Computed values

KLa2CuSe4 (potassium lanthanum copper selenide) (space group Cmcm) / r²SCAN+rVV10 / volume 28 Å³ per atom
Sr3WO6 (space group P21/c), gap: HSE06, wavelength: 589, thickness: 500 / r²SCAN with independent particles and HSE06's gap, where absorption reaches 1 per μm (remark: by direct transitions alone, 0.37 eV above the indirect gap) / photon energy at which the absorption coefficient reaches 1 μm⁻¹ 4.92 eV